DFT results

## SbTe2 (P6_3mc)
r²SCAN+D4 results
energy of formation: -0.03 eV/atom

## Re7MnB16 (Pmma)
r²SCAN results
remark: the magnetic order is undecided
magnetisation: 0.00 T
size of the spin polarisation at Fermi level: 1 %

## CrFeLiO4 (Pnma)
r²SCAN+U results
largest atomic moment: 3.92 μB
magnetisation: 0.00 T
lead of parallel spins over the best other order: -118 meV per magnetic atom

## Co2GeZr (Fm-3m)
r²SCAN results
shear modulus: 77 GPa
Young's modulus: 201 GPa

## Zn3BeTe4 (P3m1), interstitial H
the study of a defect (r²SCAN+rVV10, against HSE06's band edges) results
defect's formation energy in mid-gap, under the growth that favours it: 0.90 eV

## As2BeGeSi2 (Cmc2_1)
r²SCAN results
net moment: 0.00 μB/atom

## MgO3S (R-3)
r²SCAN results
density: 2.94 g/cm³
energy above competing phases: 76 meV/atom
cohesive energy: 4.66 eV/atom

## BBr6I2NdY (C2)
r²SCAN results
density: 3.50 g/cm³
energy above competing phases: 45 meV/atom

## Rh3Pb2Sn (P6/mmm)
r²SCAN+rVV10 results
energy of formation: -0.21 eV/atom

## Sr2ZnGe2OSe6 (P-421m)
r²SCAN+rVV10 results
net moment: 0.00 μB/atom

## Li3Sb(OH)6Cl2 (P321)
r²SCAN+rVV10 results
density: 2.61 g/cm³
energy above competing phases: 46 meV/atom
cohesive energy: 3.81 eV/atom

## Nb (P6/mmm)
r²SCAN results
energy of formation: 0.17 eV/atom